Simulation summary

RuF3* dissociation to RuF2* + F* on the RuAl(110) surface exposing both Al and Ru | r²SCAN+rVV10//rev-vdW-DF2 (remark: this method puts whole depositions too far uphill; the slab's lower magnetic state isn't used) | energy of reaction with all species adsorbed separately -0.15 eV
dissociation of adsorbed Al(iPr-amd)I2 into adsorbed AlI2 and adsorbed iPr-amd on Al-terminated Ni2Al3(10-11), iPr-amd: N,N'-diisopropylacetamidinate | rev-vdW-DF2 (remark: this method puts whole depositions too far uphill) | energy of reaction with all species adsorbed separately -0.36 eV
bond scission of adsorbed CHCN that gives CH* and CN* on the Al-terminated (100) surface of NiAl | optB88-vdW//rev-vdW-DF2 (remark: not checked against measurements) | energy of reaction with all species adsorbed separately 0.06 eV
the reaction NiCl2* → NiCl* + Cl* on Si-terminated NiSi2(111) precovered with 6.1 I per nm², 1.15 nm² cell | RPBE//rev-vdW-DF2 (remark: this method puts whole depositions too far uphill; a bond is so stretched that an adsorbate may be little more than its pieces; an adsorbed state may be short-lived) | energy of reaction with all species adsorbed separately -0.31 eV
reaction Hf(cyclo[C(CH2)CHCHCHCH])(MeCp)* → Hf(MeCp)* + cyclo[C(CH2)CHCHCHCH]* on Hf/N-terminated HfN(100) | r²SCAN+rVV10//rev-vdW-DF2 (remark: this method puts whole depositions too far uphill; an adsorbate's ring lies on the surface, and has nearly left its metal) | energy of reaction with all species adsorbed separately 0.69 eV
cyclo[C(CHC)CH(O)CHCHCH](ads) + O(ads) → cyclo[C(CHC)CH(O)CHCCH](ads) + OH(ads) on Rh(100) | r²SCAN+rVV10//rev-vdW-DF2 (remark: not checked against measurements) | energy of reaction with all species adsorbed separately 0.51 eV
adsorbed CH2CCHNH → adsorbed CH2CCHN + adsorbed H on θ-CuAl2(101) with Al/Cu termination | rev-vdW-DF2 (remark: not checked against measurements; the surface itself rearranges) | energy of reaction with all species adsorbed separately 0.31 eV
(2×1) Si(100) with F on every dimer atom, one each, etch step (*Ge)2(*SiF)SiF + F(g) → (*Ge)(*SiF)SiF2 + *Ge• (F• breaking the Si-Ge back bond, from the Si side; Ge in place of two of the site's Si neighbours), periodic surface cell, 1.18 nm² in area | r²SCAN+rVV10 (remark: not checked against measurements; its electronic state is in doubt) | reaction energy with the separated reactants as the zero of energy -3.91 eV
SiH2I2* dissociation into SiHI2* and H* on Si-terminated Mo3Si(110) with 5.9 preadsorbed I atoms per nm², slab area 1.35 × 10⁻¹⁴ cm² per cell | RPBE//rev-vdW-DF2 (remark: not checked against measurements; the layer rearranges into a higher form than its reference, and a lower one may exist) | energy of reaction with all species adsorbed separately 1.79 eV
1,3-CHD_ads → cyclo[CH2CHCHCHCHCH]_ads + H_ads on the (111) facet of Pt, chd: 1,3-cyclohexadiene | optB88-vdW//rev-vdW-DF2 (remark: not checked against measurements) | energy of reaction with all species adsorbed separately -0.24 eV
SiF3I(ads) → SiF2I(ads) + F(ads) on tetragonal MoSi2(110) (Mo/Si termination) | rev-vdW-DF2 (remark: not checked against measurements) | energy of reaction with all species adsorbed separately -0.97 eV
CH3CH2CH(a) → CH3CH2C(a) + H(a) on the Ir(100) facet | optB88-vdW//rev-vdW-DF2 (remark: not checked against measurements) | energy of reaction with all species adsorbed separately -0.70 eV
OH-terminated α-cristobalite SiO2(101), 4.9 single SiOH/nm², reaction O-W(NtBu)2(NMe2)* + OH → O-W(NtBu)2(OH)* + NMe2 (ligand's substitution by a radical; following O-H* + W(NtBu)2(NMe2)2 → O-W(NtBu)2(NMe2)* + HNMe2; the grafted W is bonded to one O of the surface), slab model with a 1.63 nm² lateral cell | HSE06-D3(BJ)//r²SCAN+rVV10 (remark: not checked against measurements) | E_rxn (separated products vs. separated reactants) -0.93 eV | E(separated products, best site found) − E(separated reactants) -1.04 eV | energy change from separated reactants to products still adsorbed on the surface -1.63 eV | energy of desorption of the gaseous product 0.71 eV
(2×1) Ge(100) with F on every dimer atom, one each, etch step (*Ge)2GeF2 + Cl(g) → (*Ge)GeClF2 + *Ge• (Cl• breaking the Ge-Ge back bond; once the site has reacted with 1 F2), periodic surface cell, 1.28 nm² in area | RPBE//r²SCAN+rVV10 (remark: not checked against measurements; without the halogen atom's spin-orbit coupling) | reaction energy from the separated reactants to the product, at the best site found -1.65 eV
reaction H2* → 2 H* on Ni-terminated δ-Ni2Si(100) (axes b < a < c) precovered with 5.7 Cl per nm², slab area 1.05 × 10⁻¹⁴ cm² per cell | RPBE//rev-vdW-DF2 (remark: not checked against measurements) | energy of reaction with all species adsorbed separately -0.02 eV
a-SnO2, reaction Sn-O + HBr → Sn-Br + H-O of one molecule with one Sn-O bond, single reaction site picked for a low TS: breaking bond 1.93 Å, first shell of attacked Sn 5 O, first shell of leaving O 2 Sn, angle at leaving atom 128° | rev-vdW-DF2 on r²SCAN+rVV10 geometries (remark: the same calculation in r2SCAN+rVV10 missed its lab check on reaction energies; a learned potential made the glass; the search is unsure in glasses with a metal; the molecule falls apart with no barrier; the attacked bond doesn't fully break) | product-state energy with the free molecule plus empty glass as the zero of energy (negative = more stable) 0.69 eV
step CH3CH2OH* → CH3CHOH* + H* on DMBD-precovered Ru(0001) (1.3 DMBD/nm²), 1.59 nm² cell, dmbd: 2,3-dimethylbutadiene | RPBE//rev-vdW-DF2 (remark: not checked against measurements) | energy of reaction with all species adsorbed separately 0.25 eV
a-Hf2Si2O5N2, reaction Hf-O + H2 → Hf-H + H-O of one molecule with one Hf-O bond, lowest obtained in a survey of bonds of the same type | r²SCAN on r²SCAN+rVV10 geometries (remark: the same calculation in r2SCAN+rVV10 missed its lab check on reaction energies; a learned potential made the glass; the search is unsure in glasses with a metal) | product-state energy with the free molecule plus empty glass as the zero of energy (negative = more stable) -0.14 eV
Si0.5Ge0.5(001)-(2×1) at the Si in-plane lattice parameter (ε = −2.0%), otherwise clean, reaction AsH* → As* + H* (decomposition of an adsorbed fragment; the group's H moves to a surface Si atom that is two bonds from its site) bridging the two atoms of one dimer (Si and Si), slab model with a 2.36 nm² lateral cell | rev-vdW-DF2//r²SCAN+rVV10 (remark: not checked against measurements; one random arrangement of the alloy) | reaction energy ΔE -0.07 eV
reaction Co(tmeda)Cl2* + H* → Co(tmeda)Cl* + HCl* on Si-terminated CoSi2(111), tmeda: tetramethylethylenediamine | optB88-vdW//rev-vdW-DF2 (remark: this method puts whole depositions too far uphill) | energy of reaction with all species adsorbed separately 0.63 eV
CH3F* → CH3* + F* step on Al-terminated D0₂₃-ZrAl3(110) | rev-vdW-DF2 (remark: not checked against measurements) | energy of reaction with all species adsorbed separately -2.44 eV
elementary step CH2NH(ad) → CH2(ad) + NH(ad) on HfSi(210) terminated by Si atoms (axis order b < c < a) | RPBE//rev-vdW-DF2 (remark: not checked against measurements) | energy of reaction with all species adsorbed separately -0.92 eV